DFT results

Calculations on an O atom (bonded to H and C, and to Ga of the surface; donating an H bond to O) of intact adsorbed hexafluoroacetylacetone (enol) on bare a-InGaZnO₄ (coverage 0.86 per nm²) with HSE06 ΔSCF on r2SCAN+rVV10 geometries (remark: not checked against measurements; one small patch, and a learned potential made the glass; at best metastable, as a reacted form is lower; a bond of the surface opens) yield a core-level O 1s binding-energy shift (relative to O bonded to H and C in gaseous Hhfac) of -1.29 eV.